When BiNb₂K₃O₉ (space group P3̄m1) is calculated with LAK, the effective mass of electrons is 0.33 m_e.
When NbLuO₄ (space group Cmcm) is calculated with MVS, the effective mass of electrons is 0.97 m_e.
When Be₄Li₂NaKP₄ (space group C2/m) is calculated with vdW-DF2, the effective mass of electrons is 0.46 m_e.
We ran DFT-LDA on Rb2ZnSnTe4 (space group I-42m) and found that its effective mass of electrons is 0.27 m_e.
When Zn2HfO4 (space group Cmmm) is calculated with r2SCAN meta-GGA, the effective mass of electrons is 0.33 m_e.
When ZnCd₂CaS₄ (space group R3m) is calculated with GGA-PBEsol, the effective mass of electrons is 0.16 m_e.
We ran DFT-LDA on SrGeF₆ (space group R3̄) and found that its effective mass of electrons is 0.65 m_e.
When Al₂S₂IBr (space group Cm) is calculated with MGGAC (remark: doubtful), the effective mass of electrons is 0.59 m_e.
When Sb₂OSeS (space group P1) is calculated with r2SCAN meta-GGA, the effective mass of electrons is 0.28 m_e.
We ran r2SCAN meta-GGA on Rb2CaPbO4 (space group P2/m) and found that its effective mass of electrons is 0.36 m_e.
When PbAg₄SiS₆ (space group Cm) is calculated with HSE06 hybrid DFT, the effective mass of electrons is 0.22 m_e.
When In₂AlYN₄ (space group P4̄2m) is calculated with GGA-PBEsol, the effective mass of electrons is 0.18 m_e.